{"formula": "InGaZnO4 in a low-density amorphous state at 5.53 g/cm³", "case": "O atom (bonded to 1 In and 2 Ga; 3.33 Å from the defect) at an O vacancy holding one H (charge -1; as H on metal; the missing O was bonded to 2 In, 1 Ga and 1 Zn; nearest metals Zn at 1.9 Å, Ga at 2.0 Å, In at 2.6 Å, In at 2.8 Å and Ga at 3.2 Å)", "xc": "LAK on r2SCAN geometries", "remark": "such values missed their lab check; a learned potential made the glass; metals trap two of the electrons, and in HSE06 such forms are almost never as stable as charge +1", "C_Q (e²qQ/h) of ¹⁷O [MHz]": 4.45}